DFT results

## zinc-blende SnC (F-43m), (110) surface, 10.7 Å film, hydrogen-capped
HSE06@PBE results
computed minimum direct band gap: 2.481 eV

## cubic K2PtBr6 (Fm-3m), (111) surface, 11.5 Å film
HSE06@PBE results
ionization potential: 7.04 eV

## willemite-II N<sub>4</sub>Si<sub>3</sub>, Ga<sub>Si</sub> defect, site fraction 1/12
DFT (PBEsol) results
a-axis length: 6.501 Å
⟨d<sub>NN</sub>⟩ (dopant site, 4-fold coordination): 1.900 Å
relative change in mean atomic volume: 2.082 %

## CdZnSe2 (P3m1), (11-20) surface, 4.1 Å film
PET-MAD-S 1.6 (machine-learned potential) results
surface energy σ: 0.29 J/m²